Computed values

r2SCAN gives ordered Mg0.5Zn0.375Cd0.125Te (R3m) (remark: doubtful: it includes the strain energy of another functional's geometry) a ΔH_mix relative to MgCdTe2 (R3m) and MgZnTe2 (R3m) of 1.998 meV per atom.